When the band of the antisymmetric C-H stretch of CH3 bonded to C (4 modes per cell) at the reacting site after the step O-H* + O-Hf(NEtMe)3* → (O)2Hf(NEtMe)2* + HNEtMe (earlier: Hf(NEtMe)4 binds at O-H and loses NEtMe as HNEtMe) on amorphous SiO2 slab bearing 4.1 OH per square nanometer of surface (1.5 nm² supercell) is calculated with r2SCAN+rVV10 (remark: not checked against measurements; one small patch, and a learned potential made the glass; the product may have lower forms), the infrared intensity (per cell, field normal to the surface) is 33 km/mol.

When the band of the antisymmetric C-H stretch of CH3 bonded to Si (2 modes per cell) at the reacting site before the step SiH2CH3* → SiH* + CH4(g) (at two bonded surface atoms (Si-SiH2CH3 and Si-H)) on Si(110) with adsorbed H covering the rest of the surface (1.3 nm² supercell) is calculated with r2SCAN+rVV10 (remark: not checked against measurements; this method's intensities are noisy on Si and Ge, and weak ones by twofold or more), the infrared intensity (per cell, field normal to the surface) is 2.4 km/mol.

When the band of the N-H stretch of hydrogen-bonded NH bonded to two Si (one mode per cell) at the reacting site after the step N-HfCl3* + NH3 → N-HfCl2(NH2)* + HCl (earlier: HfCl4 binds at N-H and loses Cl as HCl) on β-Si3N4(0001) functionalized with NH2 at 6.0/nm² and NH at 6.0/nm² (1.5 nm² supercell) is calculated with PBEsol (remark: not checked against measurements; the product may have lower forms), the infrared intensity (per cell, field normal to the surface) is 53 km/mol.